Computed values

Ga-doped (10^19 cm⁻³) GeSi with x_Si = 25% and a growth temperature of 900 °C by our DFT code (r²SCAN) (remark: an upper limit) => decimal logarithm of the compensation charge density in cm⁻³ 12
MoTe2, doped with 10^20.46 cm⁻³ Nb, grown at 800 °C with anion share 0.4 by our DFT code (r²SCAN) (remark: an upper limit) => decimal logarithm of the compensation charge density in cm⁻³ 12
gallium-doped germanium grown at 900 °C with a dopant concentration of 10^19.63 cm⁻³ by VASP (PBEsol with hybrid band edges) (remark: an upper limit) => decimal logarithm of the compensation charge density in cm⁻³ 12
AlSb, doped with 10^17.52 cm⁻³ Mg, grown at 680 °C with anion share 0.3 and 10^−1 bar of hydrogen, annealed at 450 °C by our DFT code (r²SCAN) (remark: an upper limit) => decimal logarithm of the compensation charge density in cm⁻³ 12
WS2 grown at 650 °C (anion share 0.3) with Ta at a doping level of 10^20.34 cm⁻³ by VASP (PBEsol with hybrid band edges) (remark: an upper limit) => decimal logarithm of the compensation charge density in cm⁻³ 12
crystal of MoSe2 with niobium doping of 10^20.7 per cm³, thermally annealed at 675 °C following 1100 °C growth at anion share 0.72 under hydrogen at 10^−4 bar by our DFT code (r²SCAN) (remark: an upper limit) => decimal logarithm of the compensation charge density in cm⁻³ 12
Si co-doped with Ga (10^18 cm⁻³) and C (10^19 cm⁻³) and grown at 1000 °C by VASP (PBEsol) (remark: an upper limit) => decimal logarithm of the compensation charge density in cm⁻³ 12
Cu2O grown at 750 °C (anion share 0.8) with Na at a doping level of 10^18 cm⁻³ by our DFT code (r²SCAN) => decimal logarithm of the compensation charge density in cm⁻³ 15.15